Calculated properties

the reaction CHNH2* → CNH2* + H* on Co/Si-terminated CoSi2(110) by harmonic transition-state theory on r2SCAN+rVV10//rev-vdW-DF2 (remark: the same calculation in rev-vdW-DF2 missed its lab check on barriers) -> log10 k$_f$(200 °C) in s⁻¹ 4.2, log10 k$_f$(300 °C) in s⁻¹ 5.9, log10 k$_f$(400 °C) in s⁻¹ 7.1, log10(k$_{rev}$/s⁻¹) at 300 °C, per site at unit coverages 8.2
4H-SiC (P63mc), Cl on C's site next to Ti on Si's site, 4H polytype, charge +3, on the C site with 4 Si at 1.89 Å and the Si site with 4 C at 1.88 to 1.89 Å, atom: Cl with 3 Si at 2.29 to 2.30 Å and 1 Ti at 2.53 Å, part of the defect by r2SCAN -> ground-state partial charge on chlorine from Bader analysis -0.88 e
diamond cubic Si (Fd-3m), Au on Si's site next to Ga on Si's site, charge 0, spin 1, about C3v symmetry, nucleus: Si with 3 Si at 2.34 to 2.36 Å and 1 Au at 2.42 Å, 2.42 Å from the atom with the most spin, mean of 3 alike by r2SCAN on HSE06 geometries (remark: the ground state is unsure; the isotropic part lacks core polarization) -> isotropic hyperfine constant a(²⁹Si) -43.1 MHz, ²⁹Si anisotropic HFCC A$_{aniso}$ (A∥ = A$_{iso}$ + 2A_aniso) -14.2 MHz
hydrogen interstitial (H_i) in amorphous Ga$_2$O$_3$, 180-atom model no. 8, E$_F$ = E$_{CBM}$, chemical potential from ½H$_2$ by HSE06 (relaxed in HSE06) (remark: a learned potential made the glass; not checked against measurements) -> formation energy of a hydroxyl with two nearby trapped electrons at the most stable site in charge state -1 0.27 eV
o-HfO$_2$ (Pca2$_1$, no. 29), C–N defect pair (C$_{O}$–N$_{O}$), charge 0, spin 1/2, on the O site with 4 Hf at a mean 2.18 Å and the O site with 4 Hf at a mean 2.18 Å, about C1 symmetry, nucleus: N with 1 C at 1.45 Å and 4 Hf at 2.13 to 2.53 Å, part of the defect, 1.45 Å from the atom with the most spin by r2SCAN on HSE06 geometries (remark: the electron may be partly the host's own) -> Voronoi spin population of the atom 0.147 electrons
N$_2$H$_4$(ads) → 2 NH$_2$(ads) on Mo(321) with 6.3 preadsorbed I atoms per nm², slab area 1.11 × 10⁻¹⁴ cm² per cell by optB88-vdW//rev-vdW-DF2 (remark: not checked against measurements) -> surface reaction energy ΔE, each adsorbate in its own cell -2.66 eV
Hf (P6$_3$/mmc, no. 194), stretched along [10-10], otherwise unconstrained by PBEsol (remark: not checked against measurements; in r2SCAN an instability sets in before the peak) -> nominal tensile strain at the stress maximum 22.5 %
one H atom on free-standing monolayer h-BN with a 21.8° tilt boundary of pentagons and heptagons, with B-B bonds, the relaxed defect's two sides differ, and one is called the upper, at the transition state for passing through by HSE06-D3(BJ) on r2SCAN+rVV10 geometries (remark: the gap may be that of the cell's other boundary) -> calculated occupied–unoccupied gap at the Brillouin-zone centre (96-atom periodic sheet) 1.56 eV
cubic Y$_2$O$_3$ (Ia-3, no. 206), Si–Si defect pair (Si$_{Y}$–Si$_{Y}$), charge +1, spin 1/2, on the Y site with 6 O at a mean 2.28 Å and the Y site with 6 O at a mean 2.28 Å, about C1 symmetry, nucleus: O with 4 Y at 2.20 to 2.33 Å, 3.99 Å from the atom with the most spin by PBEsol on HSE06 geometries (remark: this charge is never the stable one) -> ¹⁷O isotropic hyperfine coupling constant -12.2 MHz, A$_{dip}$(¹⁷O) (A∥ = A$_{iso}$ + 2A_dip) -1.95 MHz, electric quadrupole interaction constant eQV_zz/h of O-17 -0.67 MHz, Voronoi spin population of the atom 0.049 electrons
hydroxylated α-cristobalite SiO$_2$(101) (single silanols, 4.9 OH/nm²), C atom (in C2H6O2Sb; bonded to 2 H, O and C) of the adsorbed product of the step O-Sb(OEt)2* + H2O → O-Sb(OH)(OEt)* + EtOH (earlier: Sb(OEt)3 binds at O-H and loses OEt as EtOH), adsorbate coverage of 0.61 per nm² by HSE06 ΔSCF on r2SCAN+rVV10 geometries (remark: not checked against measurements; the product may have lower forms; less sure, as electrons probably drifted into a level that the hole pulls down) -> core-level C 1s binding-energy shift (relative to C bonded to 2 H, O and C in gaseous Sb(OEt)3) 0.53 eV
Nb$_2$O$_5$ (amorphous), reaction Nb-O + H2S → Nb-SH + H-O of one molecule with one Nb-O bond, avg. over 2 typical bond sites by r2SCAN on r2SCAN+rVV10 geometries (remark: barely checked against measurements; a learned potential made the glass; probably about 0.2 eV too low, to judge by coupled cluster on molecules; the search is unsure in glasses with a metal; many such bonds gave no path; the molecule may have easier ways to react; at some sites the attacked bond doesn't fully break) -> relative TS energy ΔE$_{TS}$ (w.r.t. the gas-phase reactant and guest-free glass) 1.29 eV
Si dangling bond (backed by one Ge, one O and one Si) near the interface of HfO$_2$/SiO$_2$ on Si$_{0.5}$Ge$_{0.5}$(001) strained to Si, 0.4 Å into the Si0.5Ge0.5 from interface 4, the lower (001) face of Si0.5Ge0.5 against SiO2, total charge 0, reaction: Si• + H2O → Si-OH + H by HISS (remark: one path at one site in one model; the molecule starts bonded to another atom; the released atom ends up bonded, not free; not checked against measurements) -> barrier for the forward reaction 1.60 eV, ΔE = E$_{final}$ − E$_{initial}$ -0.19 eV
a-InGaZnO$_4$ (cooling rate 3 K/ps), O atom (bonded to 2 In, 1 Ga and 1 Zn; 3.41 Å from the defect) at interstitial H (charge +1; as a hydroxyl; nearest metals Ga at 2.4 Å, Zn at 2.5 Å, In at 2.6 Å, In at 3.1 Å and Zn at 3.1 Å) by r2SCAN (remark: not checked against measurements; a learned potential made the glass; without the cell's charged background, about 0.2 eV higher per unit of positive charge; with the core hole its sign may differ) -> O 1s binding energy shift in the initial-state approximation, relative to the O mean in the pristine film 0.30 eV, O 1s BE shift (initial state only, same atom, defective minus pristine) 0.16 eV
a-In–Ga–Zn–O with cation ratio In:Ga:Zn = 3:2:1, O atom (bonded to 1 In, 1 Ga and 1 Zn; 3.41 Å from the defect) at interstitial H (charge -1; as a hydroxyl; nearest metals Ga at 2.3 Å, Zn at 2.6 Å, In at 2.7 Å, Ga at 2.7 Å and Ga at 3.0 Å) by r2SCAN (remark: not checked against measurements; a learned potential made the glass; it may ionize in a larger cell; metals trap two of the electrons, and in HSE06 such forms are almost never as stable as charge +1; without the cell's charged background, about 0.2 eV higher per unit of positive charge; with the core hole its sign may differ) -> O 1s binding energy shift in the initial-state approximation, relative to the O mean in the pristine film -0.24 eV, O 1s BE shift (initial state only, same atom, defective minus pristine) -0.64 eV
K1 O3 Ta1 (Pm-3m, no. 221), cubic perovskite phase, loaded in tension along [111] under uniaxial-stress conditions by r2SCAN (remark: this method missed its lab check; run without spin, though a magnetic state lies lower at the highest stress; in r2SCAN an instability sets in before the peak) -> ideal tensile strength (ITS, first local maximum in true stress) 76.9 GPa, ideal strength to Young's modulus ratio 0.279
a-In-Zn-O (cation ratio In:Zn = 2:1), O atom (neighbours Zn at 1.94 Å (which has 4 O), In at 2.15 Å (6 O), Zn at 2.21 Å (5 O), In at 2.23 Å (5 O)), undefected host, quenched structure no. 4, broadening width 1 eV, energies corrected to reproduce the experimental peak in ZnO by r2SCAN with a full core hole (remark: such values missed their lab check; a learned potential made the glass) -> leading-edge position of the O K-edge XAS at σ$_{abs}$ = 0.25 Mb 531.39 eV, spectral centroid E$_c$ of the oxygen K-edge absorption in the range 528 to 548 eV 538.38 eV, X-ray absorption peak energy E$_p$ (O K edge, 1st of 3 peaks) 532.9 eV, O K-edge photoabsorption peak location (no. 2 of 3) 538.1 eV, energy of the 3rd of 3 peaks in the O K-edge XAS spectrum 542.9 eV
Si_i point defect near the SiO$_2$-on-Si$_3$N$_4$ interface, 6.6 Å into amorphous Si$_3$N$_4$ from interface 2, bonded to 4 N at charge +4 and to 1 H + 2 N + 1 Si at charge -2 by HSE06 (remark: one site in one model; a metastable level; the glass itself may hold the carrier; includes a wider rearrangement of the stack; the defect moves or rebonds away from this site; not converged with the cell's size; its depth differs with its charge; this method missed its lab check) -> (0/-1) charge transition level above the VBM of amorphous Si$_3$N$_4$ 3.57 eV, CTL (0/-1) depth below the a-Si$_3$N$_4$ CBM 0.87 eV, (0/-1) charge transition level above the VBM of amorphous SiO$_2$ 5.91 eV, CTL (0/-1) depth below the a-SiO$_2$ CBM 1.56 eV
the reaction RhCl(PF3)2* → Rh(PF3)2* + Cl* on Rh(211) precovered with 7.9 O per nm², 1.78 nm² cell by harmonic transition-state theory on RPBE//rev-vdW-DF2 (remark: the barrier may be far too high, as the path may not begin at the reactant's lowest pose; the saddle has no imaginary mode on a rigid slab; the layer rearranges into a higher form than its reference, and a lower one may exist; may be too fast, as any rise to the separated fragments isn't counted) -> log10 of the unblocked reaction probability per gas-surface encounter at 300 °C (no blocking by the layer) -7.9
amorphous In-Ga oxide (In:Ga = 2:1), In atom (bonded to 6 O at 2.10 to 2.30 Å), defect-free, quenched sample 6 by LAK on r2SCAN geometries (remark: such values missed their lab check, which had only other elements; a learned potential made the glass) -> ¹¹⁵In nuclear quadrupole coupling constant (C_Q) 175 MHz
a-In–Ga–Zn–O with cation ratio In:Ga:Zn = 5:1:3, O atom (bonded to 3 In and 1 Zn at 1.90 to 2.36 Å), non-defective cell, melt-quench realization 6 by LAK on r2SCAN geometries (remark: such values missed their lab check; a learned potential made the glass) -> oxygen-17 quadrupolar coupling C_Q -2.32 MHz
gaseous CH3CF2, name: 1,1-difluoroethyl radical by binary-encounter-Bethe (BEB) theory on G0W0 levels//ωB97X-D3(BJ) (remark: not checked against measurements) -> total electron-impact ionization cross section at 70 eV 6.62 Å², total electron-impact ionization cross section at 100 eV 6.89 Å², total electron-impact ionization cross section at 200 eV 6.04 Å², total electron-impact ionization cross section at 500 eV 3.84 Å², total electron-impact ionization cross section at 1000 eV 2.41 Å²
Ir(111), with a quarter layer of O in fcc hollows (2×2), band of the antisymmetric C-H stretch of CH2 bonded to C and Ir (one mode per cell) at the reacting site after the step Ru(EtCp)2 → C14H17Ru* + H* (Ru(EtCp)2 dissociates at a C-H bond of an ethyl's CH3), 1.0 nm² cell by rev-vdW-DF2 (remark: the product may have lower forms) -> average length of the stretching bonds 1.104 angstrom
single quintuple layer of In$_2$S$_2$Se in the α-In$_2$Se$_3$ type with S-In-S-In-Se atomic sheets from the bottom, ref. polar phase with the 4-coordinated metal on the bottom, AbCaB stacking with both metals 6-coordinated and the central anion centred, fully relaxed lattice by LDA (remark: not checked against measurements) -> relative energy with respect to the polar structure 14.80 meV per 5-atom cell
a-In–Ga–Zn–O with cation ratio In:Ga:Zn = 4:1:1, O atom (bonded to 2 In and 1 Ga; 2.74 Å from the defect) at an O vacancy holding one H (charge -1; as H on metal; the missing O was bonded to 2 In, 1 Ga and 1 Zn; nearest metals Zn at 2.0 Å, In at 2.2 Å, In at 2.3 Å, Ga at 2.5 Å and Ga at 3.3 Å) by HSE06 on r2SCAN geometries (remark: such values missed their lab check; a learned potential made the glass; it may ionize in a larger cell; metals trap two of the electrons, and in HSE06 such forms are almost never as stable as charge +1) -> oxygen-17 quadrupolar coupling C_Q 5.03 MHz